Calculated properties

[DFT (PBE)] monoclinic Li₂NbO₆Ta (space group C2, #5), under biaxial strain of -0.75% in the (001) plane: calculated energy gap = 3.81 eV
[HSE06@PBE] tungsten diselenide, free-standing 2D crystal: calculated energy gap = 2.09 eV